Simulation summary

[DFT-PBE] monoclinic Au2I2PTe3 [Pm, #6], under -1% of biaxial strain in the (001) plane (on the ordered crystal's own axes): density of states within about 0.4 eV of the Fermi level = 0.330 states/eV per atom
[DFT (LDA)] orthorhombic germanium diselenide [Fdd2, #43], (010) surface, 21.6 Å film: ionization potential = 5.82 eV